Calculated properties

ordered AlAs$_{0.4}$Sb$_{0.6}$ in I-4m2, tetragonal, biaxially strained by +1% in the (001) plane; r²SCAN; lattice constant a: 4.274 Å; lattice constant c: 29.59 Å; density: 3.994 g/cm³; mean distance to the nearest neighbour: 2.575 Å; shortest distance from As to its first shell of neighbours: 2.523 Å; longest distance from As to its first shell of neighbours: 2.524 Å